Calculated properties

B3LYP-D4/C-PCM with no outer waters predicts that the [La(HO2)(H2O)7]²⁺ complex in water (distorted capped square antiprismatic, singlet, ligand bound by 1 O and 1 OH, protonated at coordinated O; ligand, in any protonation state: peroxide) has a La–O bond distance to the ligand of 2.424 Å, a bond length from La to the ligand's OH of 2.645 Å, a shortest lanthanum–water bond length of 2.656 Å and a largest La–Ow bond distance of 2.691 Å.